Calculated properties

compound; space group; method; remark; CBM effective mass [mₑ]
monoclinic Zr3Hf3Y4O18; Cm, monoclinic; BEEF-vdW; doubtful; 1.07